Simulation summary

DFT (PBEsol) run on monoclinic ordered Rb₁.₅Na₀.₅AgBi (Pm) finished: bulk elastic modulus = 16 GPa
PET-OMAD-S+D3(BJ) (machine-learned potential) run on trigonal In₂Al₄As₃Sb₃ (P3m1) finished: bulk elastic modulus = 57 GPa
DFT (PBEsol) run on cubic TaVW₂ (Fm3̄m) finished: bulk elastic modulus = 262 GPa
EAM (force field) run on W2Mo5 (I4/mmm) finished: bulk elastic modulus = 293 GPa
PET-OMat-S (machine-learned potential) run on trigonal Fe₉Al₂Si (P3̄m1) finished: bulk elastic modulus = 140 GPa
DFT (r2SCAN) run on Nb3Ni2 (P63/mmc) finished: bulk elastic modulus = 174 GPa
PET-OMat-S (machine-learned potential) run on orthorhombic Ti₂RhNiAg₂Al₂ (Fmm2) finished: bulk elastic modulus = 125 GPa
hybrid DFT (HSE06) run on K2ZrTaO6 (Fm-3m) finished: bulk elastic modulus = 172 GPa